- rock-salt YbS (space group Fm-3m): vdW-DF2 TO phonon frequency at Γ 185 1/cm; vs lab value: zone-centre TO phonon 199 cm⁻¹ (IR)